DFT results

When the neutral Y vacancy (VY) (next to 4 Se and 2 Te) in AgYSeTe (Cmm2, #35) (32-atom host supercell, chemical potentials taken from the elemental phases) is calculated with HSE06 (remark: doubtful: it includes the strain energy of another functional's geometry), the energy of formation is 7.7 eV.
We ran r²SCAN on the (110) surface plane of Sc5Al3 intermetallic (P4/mmm, #123) (thickness t = 11.0 Å) and found that its work function φ is 3.4 eV.
We ran rVV10 on a sheet of InGaSe3 (C2/m) (1 layer) and found that its electron affinity χ is 5.2 eV.
We ran r²SCAN on the (010) surface plane of Ca2Cu2Sn intermetallic (C2/c, #15) (thickness t = 11.2 Å) and found that its density of states within about 0.2 eV of the Fermi energy is 0.350 states/eV per atom.
When W substituting for Ag in Ag2CdGeS4 (Pmn21) (1 in 8) is calculated with r²SCAN, the substitution energy E_sub is 3.0 eV.
When Cs3KV4N8 (P-4m2) is calculated with OFR2, the formation energy referenced to the Fd-3m phases of CsVN2 and KVN2 is -1.846 meV per atom.
When a neutral Se interstitial in Re2SeTe3 (P-1) (36-atom cell, from the pure elements) is calculated with rVV10, the energy of formation is 1.8 eV.
When a Bi dopant on a Mo site (BiMo) in chromium molybdenum fluoride CrMoF6 (R-3, #148) (1 out of 4) is calculated with HISS, the calculated widest band gap in the vicinity of the Fermi level is 4.215 eV, the calculated HOMO-LUMO energy gap ΔE_HL is 4.215 eV, the total spin moment per cell is 21 μ_B and the largest local spin magnetic moment μ_spin is 2.600 μ_B.
When a neutral Pt interstitial in La2ScPt3Si4 (P-4m2) (30-atom cell) is calculated with r²SCAN, the density of states within about 0.4 eV of the Fermi energy is 0.387 states/eV per atom.
When the neutral Se vacancy (VSe) (site 1 of 3) in MoWSe3Te (P-6m2, #187) (calculated in a cell of 48 atoms) is calculated with HSE06, the calculated widest band gap in the vicinity of the Fermi level is 0.280 eV and the calculated HOMO-LUMO energy gap ΔE_HL is 0.280 eV.
When an In dopant on a Sn site (InSn) in L21 SnNi2Nb (1 out of 8) is calculated with r²SCAN, the a is 6.147 angstrom, the average nearest-neighbor distance at the 8-coordinate dopant site is 2.696 angstrom and the ΔV/V (per-atom volumes) is -0.089 %.
When the lead selenide PbSe2 (I4/mcm, #140) is calculated with r²SCAN, the calculated HOMO-LUMO energy gap ΔE_HL is 0.063 eV.